Relaxed structures from a DFT study of B on Ga's site at the Ga core of the perfect 60° dislocation in GaAs (F-43m)

They can include metastable forms and reference structures, such as a clean host or a free molecule. Learned potentials proposed many of the starting structures, and made any amorphous part.

The defect in the dipole's cell (As288BGa287, charge -1, net moment 1 μB), relaxed in r2SCAN:
576
Lattice="18.9511 -19.7375 -0.8986 22.6495 19.7375 0.508 0 0 16.0337" pbc="T T T"
As 24.834 -0.366 -0.239
As 23.035 -3.678 0.007
Ga 18.338 -2.876 -0.003
Ga 25.342 -2.815 0.004
Ga 23.189 -6.147 0.137
As 16.102 -3.752 0.086
As 20.636 -16.861 0.212
Ga 23.017 -16.025 0.208
As 23.185 -13.557 0.236
As 25.606 -10.268 0.229
Ga 20.928 -9.443 0.222
As 20.881 -6.979 0.161
As 27.962 -6.906 0.202
Ga 16.266 -6.192 0.223
As 30.354 -3.41 0.171
Ga 16.11 -16.038 0.272
As 16.273 -13.582 0.33
Ga 25.55 -12.761 0.251
Ga 18.576 -12.739 0.267
As 18.624 -10.281 0.268
Ga 27.953 -9.426 0.268
Ga 30.304 -5.964 0.265
Ga 14.066 -9.476 0.387
As 14.011 -7.055 0.392
Ga 11.643 -3.023 0.416
As 11.136 -0.647 0.386
As 11.782 -10.28 0.516
Ga 32.915 -2.729 0.465
Ga 9.47 -6.377 0.624
As 7.158 -7.057 0.73
As 9.469 -3.993 0.746
As 40.425 -0.435 0.661
As 33.613 -0.339 0.675
Ga 35.973 0.423 0.665
As 36.455 2.861 0.842
Ga 5.169 -2.859 0.879
Ga 1.195 0.438 1.048
As 29.753 3.335 1.016
Ga 32.071 4.009 0.983
Ga 34.443 7.055 0.965
As 5.709 -0.442 1.074
Ga 8.134 0.329 1.067
As 8.819 2.744 1.139
As 32.13 6.391 1.07
As 11.313 6.005 1.25
Ga 27.57 7.037 1.247
Ga 29.806 10.272 1.173
Ga 30.276 0.949 1.28
Ga 11.357 3.453 1.266
Ga 13.651 6.926 1.327
As 13.656 9.448 1.273
As 27.525 9.465 1.261
Ga 16.003 10.273 1.347
As 16.063 12.759 1.348
Ga 25.332 13.583 1.347
Ga 25.513 3.754 1.382
As 18.407 6.152 1.411
As 25.307 6.195 1.372
Ga 20.714 6.982 1.409
As 20.669 9.443 1.38
Ga 22.974 10.28 1.358
As 23.027 12.737 1.383
Ga 18.423 13.557 1.394
As 25.503 16.037 1.422
As 14.447 -0.542 1.548
As 16.258 2.836 1.465
As 23.261 2.874 1.495
Ga 18.564 3.686 1.496
As 18.621 16.021 1.453
Ga 20.994 16.864 1.464
As 28.272 -0.303 1.744
Ga 16.677 0.387 1.668
Ga 23.627 0.434 1.734
As 21.37 -0.43 1.75
As 19.525 -3.711 2.022
Ga 21.801 -2.87 1.981
As 26.614 -3.628 2.051
Ga 14.932 -2.929 2.073
Ga 28.95 -2.702 2.081
Ga 19.524 -16.025 2.226
Ga 22.034 -12.731 2.241
As 22.092 -10.264 2.228
Ga 24.422 -9.442 2.222
As 17.42 -7.013 2.227
As 24.392 -6.964 2.156
Ga 19.699 -6.166 2.157
Ga 26.718 -6.11 2.177
As 17.187 -16.884 2.263
As 19.704 -13.565 2.264
Ga 15.166 -12.736 2.346
As 29.116 -10.312 2.291
Ga 17.477 -9.461 2.276
As 31.475 -6.879 2.299
As 15.192 -10.299 2.375
Ga 12.868 -6.265 2.415
Ga 33.853 -6.114 2.447
As 12.75 -3.852 2.401
Ga 10.634 -9.522 2.546
As 34.012 -3.634 2.497
Ga 32.391 0.746 2.538
As 10.612 -7.123 2.602
Ga 36.446 -2.861 2.563
As 36.976 -0.433 2.687
Ga 39.351 0.417 2.682
Ga 6.073 -6.214 2.759
Ga 8.461 -3.099 2.793
Ga 35.386 3.778 2.84
As 6.159 -3.781 2.857
As 33.084 3.073 2.946
As 35.524 6.203 2.943
As 2.27 -0.418 3.047
As 9.049 -0.73 3.094
Ga 4.648 0.434 3.077
As 5.198 2.864 3.109
Ga 7.649 3.621 3.138
Ga 30.985 7.117 3.105
Ga 28.739 3.93 3.175
As 7.756 6.114 3.161
Ga 10.136 6.895 3.233
As 30.96 9.52 3.158
As 12.67 2.707 3.309
As 28.702 6.334 3.27
Ga 12.486 10.328 3.254
Ga 26.4 10.286 3.285
As 26.428 12.727 3.33
Ga 13.148 0.235 3.432
As 26.586 2.926 3.436
Ga 14.993 3.637 3.425
As 14.879 6.124 3.356
As 21.883 6.16 3.421
Ga 17.209 6.966 3.401
Ga 24.16 7.007 3.378
As 17.18 9.443 3.362
As 24.112 9.455 3.357
Ga 19.51 10.263 3.384
As 19.572 12.728 3.397
Ga 21.901 13.563 3.396
Ga 24.433 16.885 3.442
As 19.788 2.862 3.519
Ga 22.072 3.706 3.488
As 22.097 16.021 3.458
As 17.901 -0.443 3.72
Ga 20.163 0.413 3.713
Ga 27.069 0.516 3.694
As 24.838 -0.416 3.776
As 23.021 -3.7 4.015
Ga 18.339 -2.878 4.005
Ga 25.327 -2.852 4.012
Ga 23.181 -6.164 4.145
As 16.102 -3.753 4.094
As 20.632 -16.862 4.223
Ga 23.015 -16.026 4.217
As 23.184 -13.558 4.245
As 25.604 -10.27 4.236
Ga 20.922 -9.451 4.229
As 20.874 -6.989 4.169
As 27.956 -6.911 4.206
Ga 16.266 -6.194 4.231
As 30.327 -3.421 4.168
Ga 16.076 -16.042 4.268
As 16.26 -13.586 4.336
Ga 25.549 -12.762 4.259
Ga 18.566 -12.745 4.274
As 18.617 -10.287 4.275
Ga 27.95 -9.43 4.274
Ga 30.296 -5.973 4.267
Ga 14.064 -9.483 4.396
As 14.01 -7.06 4.4
Ga 11.645 -3.019 4.427
As 11.137 -0.644 4.394
As 11.781 -10.293 4.525
Ga 32.85 -2.697 4.472
Ga 9.473 -6.371 4.635
As 33.359 -0.25 4.6
Ga 35.815 0.452 4.65
As 7.161 -7.051 4.742
As 40.429 -0.439 4.672
As 9.471 -3.989 4.756
As 36.401 2.87 4.83
Ga 5.171 -2.862 4.886
Ga 32.115 3.959 5.017
Ga 34.434 7.038 4.972
As 5.71 -0.443 5.082
Ga 8.136 0.329 5.075
Ga 1.197 0.437 5.058
As 8.821 2.743 5.147
As 32.123 6.352 5.08
As 29.876 3.129 5.176
Ga 29.813 10.278 5.186
Ga 11.359 3.453 5.275
As 11.314 6.005 5.258
Ga 13.652 6.927 5.335
Ga 27.557 7.086 5.288
As 13.656 9.449 5.28
As 27.519 9.502 5.291
Ga 25.449 3.743 5.438
As 18.408 6.15 5.42
As 25.312 6.189 5.38
Ga 20.715 6.978 5.421
As 20.672 9.441 5.389
Ga 16.002 10.274 5.356
Ga 22.977 10.278 5.369
As 23.029 12.735 5.391
As 16.064 12.762 5.354
Ga 18.425 13.558 5.403
Ga 25.336 13.576 5.354
As 25.506 16.03 5.429
As 16.264 2.836 5.472
As 23.214 2.861 5.525
Ga 18.571 3.685 5.501
As 18.62 16.021 5.46
Ga 20.994 16.861 5.472
As 14.448 -0.542 5.557
Ga 16.679 0.386 5.678
Ga 23.625 0.42 5.736
As 21.366 -0.439 5.758
As 28.263 -0.359 5.764
As 19.521 -3.716 6.031
Ga 21.798 -2.88 5.99
As 26.604 -3.652 6.063
Ga 14.933 -2.93 6.081
Ga 28.952 -2.764 6.111
Ga 30.242 0.916 6.067
Ga 19.504 -16.027 6.229
Ga 22.028 -12.736 6.249
As 22.086 -10.269 6.236
Ga 24.418 -9.451 6.23
As 17.418 -7.015 6.236
As 24.386 -6.975 6.166
Ga 19.696 -6.171 6.166
Ga 26.714 -6.13 6.188
As 17.156 -16.882 6.265
As 19.696 -13.568 6.271
As 29.116 -10.313 6.298
Ga 17.476 -9.463 6.285
As 31.473 -6.878 6.303
Ga 15.166 -12.735 6.357
As 15.193 -10.299 6.386
Ga 12.869 -6.268 6.423
Ga 33.85 -6.104 6.444
As 12.75 -3.854 6.409
As 34.004 -3.615 6.479
Ga 10.635 -9.526 6.554
As 10.612 -7.127 6.611
Ga 36.438 -2.851 6.561
As 36.919 -0.415 6.646
Ga 39.315 0.421 6.662
Ga 6.074 -6.212 6.771
Ga 8.461 -3.098 6.803
Ga 32.545 0.724 6.755
As 6.159 -3.78 6.867
Ga 35.425 3.781 6.875
As 33.134 3.082 7.006
As 35.525 6.206 6.958
As 9.049 -0.73 7.103
As 2.275 -0.423 7.053
Ga 4.651 0.433 7.084
As 5.2 2.862 7.115
Ga 7.65 3.621 7.146
Ga 30.993 7.105 7.114
Ga 28.765 3.903 7.243
As 7.757 6.114 7.169
Ga 10.137 6.895 7.24
As 30.963 9.509 7.166
As 12.673 2.707 7.318
As 28.713 6.31 7.271
Ga 12.486 10.328 7.261
Ga 26.396 10.299 7.315
As 26.426 12.735 7.349
Ga 13.147 0.234 7.439
As 26.6 2.908 7.448
Ga 14.998 3.637 7.434
As 14.879 6.123 7.364
As 21.886 6.156 7.433
Ga 17.209 6.964 7.409
Ga 24.166 7.002 7.388
As 17.181 9.442 7.368
As 24.113 9.452 7.369
Ga 19.511 10.261 7.392
As 19.574 12.727 7.403
Ga 21.903 13.562 7.404
Ga 24.436 16.879 7.449
As 19.775 2.856 7.538
Ga 22.051 3.699 7.519
As 22.099 16.019 7.465
As 17.904 -0.445 7.731
Ga 20.167 0.408 7.725
Ga 27.043 0.488 7.726
As 24.82 -0.436 7.787
As 23.016 -3.709 8.026
Ga 18.337 -2.881 8.014
Ga 25.324 -2.871 8.026
As 16.101 -3.755 8.103
As 20.629 -16.862 8.22
Ga 23.013 -16.027 8.22
As 25.603 -10.273 8.245
Ga 20.92 -9.454 8.239
As 20.871 -6.993 8.179
As 27.956 -6.917 8.217
Ga 16.265 -6.197 8.241
Ga 23.178 -6.171 8.155
As 30.338 -3.433 8.191
Ga 16.08 -16.042 8.293
As 16.26 -13.587 8.347
As 23.182 -13.559 8.251
Ga 25.548 -12.765 8.267
Ga 18.566 -12.746 8.284
As 18.616 -10.289 8.285
Ga 27.95 -9.435 8.283
Ga 30.3 -5.985 8.279
Ga 14.062 -9.486 8.407
As 14.009 -7.062 8.409
Ga 11.644 -3.022 8.435
As 11.138 -0.646 8.402
As 11.779 -10.296 8.536
Ga 32.88 -2.735 8.491
Ga 9.472 -6.375 8.643
As 40.412 -0.434 8.656
As 33.501 -0.315 8.714
Ga 35.902 0.442 8.69
As 7.16 -7.058 8.75
As 9.47 -3.992 8.764
Ga 5.171 -2.861 8.896
As 36.409 2.872 8.875
Ga 34.43 7.034 8.988
As 5.712 -0.443 9.09
Ga 8.136 0.329 9.085
Ga 1.187 0.438 9.053
Ga 32.107 3.951 9.066
As 32.12 6.345 9.099
As 8.821 2.744 9.155
Ga 29.813 10.27 9.195
As 29.865 3.13 9.289
Ga 11.359 3.453 9.282
As 11.313 6.005 9.266
Ga 13.651 6.926 9.343
Ga 27.571 7.049 9.304
As 13.655 9.448 9.287
As 27.526 9.475 9.302
As 18.407 6.149 9.429
As 25.316 6.178 9.389
Ga 20.714 6.977 9.43
As 20.671 9.44 9.398
Ga 16.001 10.275 9.358
Ga 22.975 10.278 9.378
As 23.028 12.735 9.4
As 16.061 12.764 9.353
Ga 18.422 13.561 9.404
Ga 25.335 13.577 9.371
As 25.506 16.032 9.441
As 16.262 2.835 9.486
As 23.23 2.857 9.541
Ga 18.571 3.684 9.521
Ga 25.471 3.732 9.457
As 18.618 16.026 9.456
Ga 20.992 16.865 9.474
As 14.446 -0.544 9.565
Ga 16.677 0.385 9.686
As 21.374 -0.439 9.771
As 28.267 -0.369 9.783
Ga 23.638 0.416 9.761
As 19.521 -3.716 10.041
Ga 21.798 -2.881 10.002
As 26.605 -3.658 10.076
Ga 14.932 -2.931 10.09
Ga 28.952 -2.772 10.127
Ga 30.267 0.879 10.054
Ga 19.524 -16.026 10.236
As 22.088 -10.269 10.245
Ga 24.419 -9.452 10.24
As 17.417 -7.017 10.246
As 24.386 -6.977 10.175
Ga 19.695 -6.172 10.175
Ga 26.714 -6.134 10.199
As 17.187 -16.885 10.272
As 19.703 -13.567 10.279
Ga 22.032 -12.735 10.257
As 29.115 -10.314 10.308
Ga 17.474 -9.464 10.295
As 31.475 -6.885 10.317
Ga 15.164 -12.739 10.368
As 15.189 -10.302 10.397
Ga 12.867 -6.27 10.432
As 12.749 -3.856 10.418
Ga 33.855 -6.125 10.456
As 34.02 -3.644 10.498
Ga 10.633 -9.53 10.564
As 10.611 -7.13 10.62
Ga 36.455 -2.865 10.572
As 36.981 -0.436 10.674
Ga 39.356 0.417 10.679
Ga 6.072 -6.216 10.778
Ga 8.459 -3.101 10.811
Ga 32.559 0.715 10.774
As 6.157 -3.783 10.875
Ga 35.389 3.778 10.914
As 35.521 6.201 10.972
As 9.047 -0.732 11.112
As 2.269 -0.416 11.052
Ga 4.646 0.435 11.088
As 5.197 2.864 11.121
As 33.085 3.082 11.077
Ga 30.988 7.102 11.133
Ga 7.648 3.621 11.153
As 7.755 6.114 11.177
Ga 10.136 6.894 11.249
As 30.96 9.506 11.177
As 12.668 2.705 11.326
As 28.72 6.279 11.301
Ga 12.486 10.324 11.271
Ga 26.402 10.277 11.326
Ga 13.145 0.232 11.448
Ga 14.991 3.636 11.442
Ga 28.795 3.863 11.428
As 14.878 6.123 11.372
As 21.886 6.156 11.44
Ga 17.207 6.966 11.416
Ga 24.163 7.004 11.392
As 17.178 9.444 11.373
As 24.112 9.452 11.375
Ga 19.508 10.263 11.397
As 19.57 12.729 11.407
As 26.428 12.72 11.359
Ga 21.9 13.564 11.41
As 26.609 2.903 11.476
Ga 22.08 3.701 11.541
As 22.097 16.023 11.468
Ga 24.432 16.887 11.455
As 19.794 2.861 11.553
As 17.901 -0.444 11.736
Ga 20.162 0.411 11.731
As 24.85 -0.427 11.807
Ga 27.088 0.491 11.775
As 23.02 -3.704 12.035
Ga 18.337 -2.879 12.023
Ga 25.329 -2.863 12.04
As 16.101 -3.755 12.112
As 20.638 -16.86 12.233
Ga 23.018 -16.025 12.231
Ga 20.924 -9.451 12.247
As 20.873 -6.99 12.187
As 27.957 -6.914 12.229
Ga 23.181 -6.166 12.164
As 30.34 -3.433 12.204
Ga 16.108 -16.04 12.291
As 23.185 -13.557 12.261
Ga 25.549 -12.763 12.276
Ga 18.573 -12.743 12.292
As 18.62 -10.286 12.293
As 25.604 -10.271 12.255
Ga 27.951 -9.432 12.294
Ga 16.264 -6.197 12.25
Ga 30.301 -5.983 12.29
As 16.269 -13.585 12.354
Ga 14.058 -9.487 12.417
As 14.007 -7.064 12.418
Ga 11.642 -3.023 12.443
As 11.136 -0.648 12.412
As 11.774 -10.299 12.547
Ga 32.885 -2.753 12.496
Ga 9.469 -6.377 12.651
As 40.442 -0.439 12.671
As 33.532 -0.344 12.701
Ga 35.931 0.431 12.695
As 7.157 -7.058 12.758
As 9.469 -3.994 12.773
Ga 5.168 -2.859 12.903
As 36.448 2.861 12.867
Ga 34.429 7.031 13.001
As 5.705 -0.441 13.097
Ga 8.131 0.329 13.092
Ga 1.205 0.439 13.065
Ga 32.015 3.958 13.146
As 32.116 6.348 13.116
As 8.818 2.743 13.163
Ga 29.806 10.271 13.203
Ga 11.356 3.452 13.291
As 11.312 6.004 13.275
Ga 27.576 7.023 13.331
As 13.655 9.447 13.298
As 27.529 9.455 13.32
As 18.406 6.151 13.435
As 25.309 6.188 13.39
Ga 13.65 6.926 13.352
Ga 20.714 6.981 13.436
As 20.668 9.443 13.404
Ga 16.002 10.27 13.369
Ga 22.973 10.28 13.384
As 23.025 12.737 13.407
As 16.065 12.755 13.367
Ga 18.425 13.554 13.415
Ga 25.331 13.583 13.371
As 25.501 16.037 13.445
As 16.257 2.834 13.49
Ga 18.564 3.685 13.521
Ga 25.524 3.75 13.502
As 18.628 16.016 13.468
Ga 21.001 16.862 13.484
As 14.445 -0.547 13.574
As 23.271 2.873 13.567
As 29.747 3.202 13.62
Ga 16.675 0.384 13.694
As 21.368 -0.432 13.77
As 28.34 -0.328 13.818
Ga 23.625 0.43 13.757
As 19.524 -3.711 14.049
Ga 21.801 -2.871 14.008
As 26.615 -3.64 14.085
Ga 14.928 -2.935 14.098
Ga 28.959 -2.735 14.135
Ga 19.527 -16.024 14.247
Ga 24.421 -9.445 14.249
As 24.39 -6.968 14.184
Ga 19.699 -6.166 14.183
Ga 26.717 -6.118 14.209
As 17.192 -16.882 14.283
As 19.705 -13.564 14.288
Ga 22.035 -12.732 14.266
As 22.091 -10.265 14.254
As 29.116 -10.313 14.317
Ga 17.481 -9.458 14.302
As 17.422 -7.011 14.253
As 31.475 -6.881 14.328
Ga 15.177 -12.73 14.374
As 15.198 -10.295 14.404
Ga 12.857 -6.279 14.439
As 12.745 -3.863 14.425
Ga 33.858 -6.127 14.466
As 34.029 -3.65 14.505
Ga 30.246 0.944 14.537
Ga 10.608 -9.552 14.571
As 10.599 -7.147 14.626
Ga 36.463 -2.867 14.579
As 37.012 -0.442 14.678
Ga 39.374 0.418 14.684
Ga 6.071 -6.211 14.785
Ga 8.459 -3.098 14.819
Ga 32.65 0.693 14.755
As 6.157 -3.779 14.882
Ga 35.457 3.786 14.896
As 33.178 3.071 15.035
As 35.539 6.21 14.977
As 9.047 -0.73 15.119
As 2.27 -0.416 15.07
Ga 4.647 0.435 15.102
As 5.198 2.864 15.132
Ga 30.928 7.055 15.134
Ga 7.648 3.621 15.163
As 7.756 6.114 15.187
As 30.928 9.47 15.182
As 12.668 2.705 15.334
B 28.741 3.997 15.331
As 28.684 6.095 15.298
Ga 10.136 6.895 15.258
Ga 12.486 10.327 15.281
Ga 26.395 10.298 15.319
Ga 14.991 3.636 15.45
As 14.878 6.123 15.38
As 21.884 6.16 15.446
Ga 17.208 6.966 15.425
Ga 24.164 7.006 15.399
As 17.179 9.443 15.385
As 24.111 9.456 15.381
Ga 19.509 10.263 15.408
As 19.571 12.729 15.421
As 26.424 12.736 15.36
Ga 21.9 13.564 15.421
Ga 13.145 0.233 15.456
As 26.859 3.049 15.46
Ga 22.054 3.702 15.53
As 22.096 16.023 15.483
Ga 24.432 16.887 15.466
As 19.776 2.86 15.551
As 17.903 -0.442 15.745
Ga 20.165 0.413 15.737
Ga 27.073 0.539 15.734
